Formula; Case; Functional; Remark; Electron barrier height for polarization directed away from the interface [eV]; EC − EF at the interface that the polarisation points towards [eV]; Hole Schottky barrier height with polarization pointing away from the interface [eV]; Hole injection barrier at the electrode to which the polarization points [eV]
(001)-oriented SrNbO₃/P4mm-KNbO₃/SrNbO₃ heterostructure with SrO-terminated electrodes under short-circuit boundary conditions; thickness 17 cation planes, terminated by NbO₂, SrNbO₃ in the cubic perovskite structure strained to match the ferroelectric, abrupt junctions, single-domain state; RPBE on r²SCAN+rVV10 geometries; "the same calculation in HSE06 missed its lab check; sensitive to the k-mesh; carriers spilled into the film in r2SCAN+rVV10, so barriers and fields reflect a pinned band edge, not the interface; rough, as the potential in the film isn't linear"; -0.50; -0.40; 2.12; 2.02
a shorted capacitor of wurtzite GaN (0001) between Pt(111) electrodes; 8 cation planes thick, fcc Pt strained to fit the film, abrupt single-domain model; RPBE on r²SCAN+rVV10 geometries; "the same calculation in HSE06 missed its lab check; in GaN, electron barriers came out too high and hole barriers too low"; 1.20; 1.29; 0.82; 0.73